First-principles data

| Crystal | Symmetry | Case | Method | Remark | Result |
|---|---|---|---|---|---|
| Ca6Sn2O | Fm-3m | neutral Sn vacancy, 36-atom cell | LDA | doubtful: the moment doesn't fit the electron count, so bands are partly filled on this k-mesh | net spin moment of the cell 1.461 μB; largest spin moment on one atom 0.023 μB |
| CoPS | Pmn21 | (110) surface, 13.3 Å film | HISS | doubtful: it includes the strain energy of another functional's geometry | surface energy 1.2 J/m² |
| Ta3Nb2Se4 | Cm | - | PBEsol | - | formation energy -0.6 eV per atom |
| HfZrTaTiO8 | P2, monoclinic | - | optPBE-vdW | - | density of states within about 0.4 eV of the Fermi level 0.309 states/eV per atom; spin polarisation near the Fermi level 67.24 %; largest spin moment on one atom 0.760 μB |
| Ta2Te3 | P2_1/m, monoclinic | - | PET-OMat-S (machine-learned potential) | doubtful: it relaxed to a cell whose proportions differ from the given one's by over 8% | elastic Debye temperature 127.9 K |
| SrCaGa2 | - | slab cut parallel to the (010) plane, about 8 Å thick (on the ordered crystal's own axes) | r²SCAN | - | work function 2.7 eV |
| (001)-oriented Ti2NbAl9 surface | Immm, orthorhombic | 5.7 Å film | r²SCAN | - | work function 4.4 eV |
| (11-20)-oriented Cd4HgS4Se surface | R3m, rhombohedral | 4.2 Å film | HSE06 | - | theoretical band gap 2.7 eV |
| W7Ni6 | R-3m | (10-11) surface, 12.2 Å film | r2SCAN+rVV10 | - | theoretical band gap 0.0 eV |
| Ni4In2Sn5Bi | P-42m, tetragonal | - | r²SCAN | - | density of states within about 0.4 eV of the Fermi level 0.405 states/eV per atom; energy of mixing from Ni2InSn3 and Ni2InBi3 in the P42/mcm structure 22.99 meV/atom |
| chalcopyrite CuAlS2 | - | tin substitutional on copper (SnCu), 1 in 10 | LDA | doubtful: it includes the strain energy of another functional's geometry | substitution energy 3.5 eV |
| Au6CuIn2 | P42/mnm | (001) surface, 8.0 Å film | r²SCAN | - | mean distance to the nearest neighbour 2.758 Å; distance between the film's outermost nuclei 6.622 Å; shortest distance between two atoms 2.613 Å |